Computed values

Calculations on a molybdenum substitutional on aluminum in cubic ordered AlSb0.125As0.875 [F-43m] (ordered alloy, 16e, local environment 3As+1Sb, average bond 2.49 Å) with HSE06 hybrid DFT yield a distance from the Mo atom to its nearest neighbour, As (charge +1) of 2.47 Å, a displacement of the Mo atom from the lattice site (charge +1) of 0.11 Å, a distance from the Mo atom to its nearest neighbour, As (charge 0) of 2.50 Å, a displacement of the Mo atom from the lattice site (charge 0) of 0.22 Å, a distance from the Mo atom to its nearest neighbour, As (charge -1) of 2.55 Å and a displacement of the Mo atom from the lattice site (charge -1) of 0.21 Å.
With r²SCAN on HSE06 geometries, we obtain for the magnesium vacancy next to a titanium substitutional on magnesium in MgO (charge -1, spin 1/2, about Cs symmetry, nucleus: O with 1 Ti at 1.95 Å and 4 Mg at 2.01 to 2.15 Å, 1.95 Å from the atom with the most spin) (remark: in a test radical the isotropic part was over 25% off the all-electron value) an isotropic ¹⁷O hyperfine coupling a of 3.36 MHz and an axial ¹⁷O hyperfine coupling b (A∥ = a + 2b) of -1.14 MHz.
With optB88-vdW//rev-vdW-DF2, we obtain for CCH2CHCC on Ir(100) (remark: the same calculation in rev-vdW-DF2 missed its lab check) a formation energy (against CH4(g) and H2(g)) of 4.54 eV.
With rev-vdW-DF2, we obtain for MoO2Cl2(ads) on Si-precovered Mo(321) with an Si areal density of 5.4 × 10^14 cm⁻² (A = 1.11 nm²) (remark: this method missed its lab check on clean surfaces; it may split as it lands; an adsorbed state may be short-lived) a change in adsorption energy from the clean surface (positive if weaker) of 2.28 eV.
Calculations on the nitrogen vacancy next to a zinc substitutional on aluminum in AlN (spin magnetic moments of 1 and 0 μB in charge states +1 and 0, respectively) with HSE06 hybrid DFT yield a mass-weighted displacement ΔQ between the charge states (+1/0) of 2.87 amu^½ Å and a largest displacement of an atom between the charge states (+1/0) of 0.33 Å.
Calculations on near-interface Ge dangling bond (back bonds: 2 Ge, 1 O) in HfO2 on Ge(001) (0.4 Å into the Ge from interface 2, the lower (001) face of Ge against HfO2, total charge 0, reaction: Ge-H + H′2 → Ge-H′ + HH′) with HSE06 hybrid DFT (remark: one path at one site in one model; an end point may not be fully relaxed; the path dips below its start; not checked against measurements) yield an energy of the initial state relative to the neutral passivated site alone and H2 in the gas of 0.63 eV.
With RPBE//r²SCAN+rVV10, we obtain for the reaction NH3 → NH2* + H* (dissociative adsorption) on unpassivated TiN(100) surface (surface supercell of 1.16 nm²) (remark: r2SCAN+rVV10 missed its lab check on barriers; its electronic state is in doubt) an activation barrier (from the adsorbed state) of 1.11 eV, a transition-state energy (relative to the separated reactants) of 0.74 eV and a reverse barrier of 0.08 eV.
Calculations on a V_O–N pair near the amorphous Al2O3/β-Ga2O3(-201) heterointerface (0.7 Å deep in a-Al2O3, measured from interface 2) with HSE06 hybrid DFT (remark: one site in one model; a lower structure may be missing; includes a wider rearrangement of the stack; an unsure charge correction; not checked against measurements) yield a binding energy (positive if bound) relative to a free N atom (Fermi level at the VBM of β-Ga2O3) of 7.30 eV.
With r²SCAN+rVV10, we obtain for one triplet O2 molecule in amorphous-phase HfAl2O5 (most stable site in a single supercell, center 0.75 Å from the nearest unperturbed host atom, shortest guest–host distance d(O–Al) = 2.02 Å, static) (remark: a learned potential made the glass; bonds of the glass change; the search can miss sites where the gas takes an electron or reacts; the gas is partly an ion, which semilocal DFT favours; some of the gas's spin passes to the glass) a Bader charge of the molecule of -0.87 e, a share of the free molecule's spin that stays on it of 0.47, a bond length in the molecule of 1.335 Å, a largest displacement of an atom of the glass of 2.88 Å, a strain energy of the glass of 2.23 eV and a strain energy that stays once the gas is removed of 0.14 eV.
Calculations on an O atom (bonded to 1 Ga and 3 Zn; 3.51 Å from the defect) at interstitial H (charge +1; as a hydroxyl; nearest metals Ga at 2.4 Å, Zn at 2.5 Å, Ga at 2.6 Å, Ga at 3.0 Å and Ga at 3.1 Å) in amorphous gallium zinc oxide with an atomic Ga:Zn ratio of 2:1 with HSE06 on r²SCAN geometries (remark: such values missed their lab check; a learned potential made the glass; the sign means little, as η is near 1) yield a quadrupole coupling C_Q of ¹⁷O of 2.95 MHz.
With r2SCAN meta-GGA, we obtain for Sn on Pd's site in Pd2Si [P-62m] (the lowest of the inequivalent sites) (remark: not checked against measurements) a solution energy (against bulk Sn and bulk Pd) of 1.40 eV.
With HSE06 ΔSCF on r²SCAN+rVV10 geometries, we obtain for an F atom (in C4F5; bonded to C; F-C 1.37 Å; one of 3 alike) of reacted hexafluorobutadiene (split into C4F5 (on N) and F (on Si)) on amorphous Si3N4 with areal densities of 4.3 × 10¹⁴ NH2/cm² and 4.3 × 10¹⁴ NH/cm² (adsorption density 0.86 nm⁻²) (remark: not checked against measurements; one small patch, and a learned potential made the glass; the surface is metastable, as it has a lower form; other products may be lower; less sure, as electrons probably drifted into a level that the hole pulls down) a core-level F 1s binding-energy shift (relative to F bonded to C in gaseous C4F6, a weighted mean over 6 such atoms) of -3.10 eV.
With r2SCAN meta-GGA, we obtain for a Ga atom (bonded to 4 O; 3.58 Å from the defect) at interstitial H (charge -1; as H on metal; nearest metals Ga at 1.7 Å, Ga at 1.9 Å, In at 3.3 Å, Ga at 3.4 Å and Ga at 3.4 Å) in amorphous indium gallium oxide with an atomic In:Ga ratio of 1:2 (remark: not checked against measurements; a learned potential made the glass; usually not the lowest form at this charge; without the cell's charged background, about 0.2 eV higher per unit of positive charge; with the core hole its sign may differ) an initial-state Ga 1s binding-energy shift (relative to its element's mean in the defect-free film) of 0.18 eV and an initial-state Ga 1s binding-energy shift (relative to the same atom without the defect) of -0.08 eV.
With rev-vdW-DF2, we obtain for the band of the O-H stretch of hydrogen-bonded OH bonded to two Zr (the lower in wavenumber of 2 such; one mode per cell) at the reacting site after the step O-H* + SiMe3(NMe2) → O-SiMe3* + HNMe2 on hydroxylated (001) surface of monoclinic ZrO2 with 7.5 bridging OH groups per nm² (simulation cell of 1.1 nm²) (remark: the product may have lower forms) a mean length of the stretching bonds of 0.998 Å.
Calculations on a technetium substitutional on titanium in tetragonal SrTiO3 (spin magnetic moments of 3 and 2 μB in charge states 0 and -1, respectively) with HSE06 hybrid DFT (remark: depends on the cell's size; may include a distortion of the host itself; from an extrapolated curve; such barriers missed their lab check, and real ones can be far lower) yield a Marcus capture barrier (electron capture at charge 0) of 0.12 eV.
With LDA on r²SCAN+rVV10 geometries, we obtain for (0001)-oriented wurtzite-type Al0.67Sc0.33N between Ru(0001) electrodes at zero bias (10 cation planes across the film, ordered cation sublattice with zigzag chains of the minority species, film's in-plane lattice imposed on hcp Ru, abrupt interfaces and a single domain assumed) (remark: the same calculation in r2SCAN+rVV10 missed its lab check; includes any change in the interface's bonding) a change in the electron barrier on polarization switching (pointing away from the electrode minus toward it) of -0.31 eV.